Calculated properties

When a N–C defect pair (N_i–C_i) in diamond cubic elemental silicon in Fd-3m (in its lowest form at each charge) is calculated with DD-r2SCAN, the relaxation volume in charge state -1 with the Fermi level at the valence band maximum is 15.4 Å3, the relaxation volume in charge state -1 with the Fermi level at the conduction band minimum is 18.1 Å3, the lowest (most negative or least positive) strain derivative of the formation energy among defect orientations, (001) biaxial tension, charge state -1, Fermi level at the valence band maximum is -227 meV/%, the maximum dE_f/dε over defect orientations for biaxial tensile strain in the (001) plane, q = -1, EF at the VBM is 93 meV/%, the strain sensitivity of the defect formation energy under [110] uniaxial tensile stress, signed minimum over orientations (q = -1, Fermi level at VBM) is -178 meV/% and the maximum strain derivative of the defect formation energy over orientations, uniaxial tension along [110], charge state -1, Fermi level at the VBM is 55 meV/%.

When the gas-phase dissociative electron attachment e⁻ + InH2(OEt) → InH2⁻ + OEt is calculated with CCSD(T)//ωB97X-D3(BJ) (remark: not checked against measurements; a structure keeps a stray imaginary mode), the thermochemical reaction threshold ΔE(0 K) is 2.03 eV.